When gaseous Ni(Me-amd)2 (name: bis(N,N'-dimethylacetamidinato)nickel) is calculated with ωB97M-V//ωB97X-D3(BJ), the Ni 3d AO contribution to the excess-electron MO (optimized anion) is 87 %, the N 2p AO contribution to the excess-electron MO (optimized anion) is 9 % and the rms radius of the anion orbital holding the extra electron after geometry relaxation is 1.2 Å.